* bare Al(111), ordered monolayer of the alcohol C12H26O (R-OH → RO* + ½ H2, R = dodecyl), 4.15 molecules per nm², 2 per cell: rev-vdW-DF2 (remark: this kind of calculation missed its lab check; such tilts were far too large) average tail tilt angle from the surface normal 41.5 deg
* clean rutile SnO2 (110) surface, ordered monolayer of the phosphonic acid C11H25O4P (R-PO(OH)2 → RPO3H* + H*, R = 11-hydroxyundecyl, H* on a surface anion), 4.66 molecules per nm², 2 per cell: rev-vdW-DF2 (remark: this kind of calculation missed its lab check; sensitive to the slab's thickness; such tilts were far too large; not every molecule is bonded to the surface; a proton has passed between the heads, so the equation gives their average form) average tail tilt angle from the surface normal 35.5 deg
* clean silver (111) surface, ordered monolayer of C6H6O (R-OH → RO* + ½ H2, R = phenyl), 4.63 molecules per nm², 2 per cell: rev-vdW-DF2 (remark: this kind of calculation missed its lab check; such tilts were far too large) average tail tilt angle from the surface normal 6.5 deg
* bare (1-102)-oriented α-Al2O3 substrate, ordered monolayer of the amine C12H27N (R-NH2 → RNH2*, R = dodecyl), 2.74 molecules per nm², 2 per cell: rev-vdW-DF2 (remark: this kind of calculation missed its lab check; such tilts were far too large) average tail tilt angle from the surface normal 61 deg
* pristine GaN(10-10), ordered monolayer of the phosphonic acid C4H11O3P (R-PO(OH)2 → RPO3H* + H*, R = butyl, H* on a surface anion), 2.43 molecules per nm², 2 per cell: rev-vdW-DF2 (remark: this kind of calculation missed its lab check; such tilts were far too large; protons moved, so the layer isn't quite the equation's product) average tail tilt angle from the surface normal 87.5 deg
* clean tungsten (110) surface, ordered monolayer of the thiol C6HF5S (R-SH → RS* + ½ H2, R = pentafluorophenyl), 3.54 molecules per nm², 2 per cell: rev-vdW-DF2 (remark: this kind of calculation missed its lab check; such tilts were far too large; a packing with broken molecules is lower, so the layer may not last) average tail tilt angle from the surface normal 23.5 deg
* pristine TiN(100), ordered monolayer of the phosphonic acid C7H9O3P (R-PO(OH)2 → RPO3H* + ½ H2, R = benzyl), 4.48 molecules per nm², 2 per cell: rev-vdW-DF2 (remark: this kind of calculation missed its lab check; such tilts were far too large) average tail tilt angle from the surface normal 36 deg
* pristine MgO(100), ordered monolayer of the sulfonic acid C12H26O3S (R-SO3H → RSO3* + H*, R = dodecyl, H* on a surface anion), 3.25 molecules per nm², 2 per cell: rev-vdW-DF2 (remark: this kind of calculation missed its lab check; such tilts were far too large) average tail tilt angle from the surface normal 54 deg
* clean gold (111) surface, ordered monolayer of the phosphonic acid C6H7O3P (R-PO(OH)2 → RPO3* + H2, R = phenyl), 4.58 molecules per nm², 2 per cell: rev-vdW-DF2 (remark: this kind of calculation missed its lab check; such tilts were far too large; without the herringbone reconstruction) average tail tilt angle from the surface normal 2 deg
* clean rutile TiO2 (110) surface, ordered monolayer of the thiol C11H24S (R-SH → RS* + H*, R = undecyl, H* on a surface anion), 3.49 molecules per nm², 2 per cell: rev-vdW-DF2 (remark: this kind of calculation missed its lab check; sensitive to the slab's thickness; such tilts were far too large; protons moved, so the layer isn't quite the equation's product) average tail tilt angle from the surface normal 56 deg
* pristine Cu2O(111), ordered monolayer of the phosphonic acid C4H11O3P (R-PO(OH)2 → RPO3H* + H*, R = butyl, H* on a surface anion), 4.84 molecules per nm², 3 per cell: rev-vdW-DF2 (remark: this kind of calculation missed its lab check; such tilts were far too large; a non-stoichiometric surface may be more stable; not every molecule is bonded to the surface; protons moved, so the layer isn't quite the equation's product; includes a rearrangement of the surface) average tail tilt angle from the surface normal 34.7 deg
* clean iridium (111) surface, ordered monolayer of the carboxylic acid C13H10O2 (R-COOH → RCOO* + ½ H2, R = biphenyl-4-yl), 5.24 molecules per nm², 2 per cell: rev-vdW-DF2 (remark: this kind of calculation missed its lab check; such tilts were far too large) average tail tilt angle from the surface normal 6 deg
* unmodified HfO2(001) in the monoclinic phase, ordered monolayer of the thiol C11H22S (R-SH → RS* + H*, R = undec-10-enyl, H* on a surface anion), 2.53 molecules per nm², 2 per cell: rev-vdW-DF2 (remark: this kind of calculation missed its lab check; such tilts were far too large; includes a rearrangement of the surface) average tail tilt angle from the surface normal 64.5 deg
* pristine NiAl(110), ordered monolayer of the phosphonic acid C4H11O3P (R-PO(OH)2 → RPO3* + H2, R = butyl), 3.46 molecules per nm², 2 per cell: rev-vdW-DF2 (remark: this kind of calculation missed its lab check; such tilts were far too large; the molecules pull a cation off the surface, and may etch it) average tail tilt angle from the surface normal 56 deg
* clean nickel (111) surface, ordered monolayer of the amine C12H27N (R-NH2 → RNH2*, R = dodecyl), 5.5 molecules per nm², 2 per cell: rev-vdW-DF2 (remark: this kind of calculation missed its lab check; such tilts were far too large) average tail tilt angle from the surface normal 21 deg
* bare wurtzite ZnO(10-10), ordered monolayer of the carboxylic acid C5H10O2 (R-COOH → RCOO* + H*, R = butyl, H* on a surface anion), 3.98 molecules per nm², 2 per cell: rev-vdW-DF2 (remark: this kind of calculation missed its lab check; such tilts were far too large) average tail tilt angle from the surface normal 51.5 deg
* bare WC(0001), ending in W, ordered monolayer of the phosphonic acid C12H27O3P (R-PO(OH)2 → RPO3H* + ½ H2, R = dodecyl), 3.9 molecules per nm², 2 per cell: rev-vdW-DF2 (remark: this kind of calculation missed its lab check; such tilts were far too large) average tail tilt angle from the surface normal 45.5 deg
* clean rutile GeO2 (110) surface, ordered monolayer of the phosphonic acid C12H27O3P (R-PO(OH)2 → RPO3H* + H*, R = dodecyl, H* on a surface anion), 3.74 molecules per nm², 2 per cell: rev-vdW-DF2 (remark: this kind of calculation missed its lab check; sensitive to the slab's thickness; such tilts were far too large) average tail tilt angle from the surface normal 49.5 deg
* pristine AlN(10-10), ordered monolayer of the carboxylic acid C13H26O2 (R-COOH → RCOO* + H*, R = dodecyl, H* on a surface anion), 2.59 molecules per nm², 2 per cell: rev-vdW-DF2 (remark: this kind of calculation missed its lab check; such tilts were far too large) average tail tilt angle from the surface normal 62.5 deg
* bare tetragonal SrTiO3(001), TiO2-ended, ordered monolayer of the carboxylic acid C7H6O2 (R-COOH → RCOO* + H*, R = phenyl, H* on a surface anion), 4.95 molecules per nm², 3 per cell: rev-vdW-DF2 (remark: this kind of calculation missed its lab check; such tilts were far too large) average tail tilt angle from the surface normal 15.3 deg
* bare CoSi2(111), ending in a Si-Co-Si trilayer, ordered monolayer of the amine C4H11N (R-NH2 → RNH2*, R = butyl), 4.1 molecules per nm², 2 per cell: rev-vdW-DF2 (remark: this kind of calculation missed its lab check; such tilts were far too large; not every molecule is bonded to the surface) average tail tilt angle from the surface normal 28 deg
* pristine RuAl(110), ordered monolayer of the alkyne C14H26 (R-C≡CH → RCC* + ½ H2, R = dodecyl), 5.32 molecules per nm², 2 per cell: rev-vdW-DF2 (remark: this kind of calculation missed its lab check; r2SCAN+rVV10's magnetism here may be an artefact; such tilts were far too large) average tail tilt angle from the surface normal 27.5 deg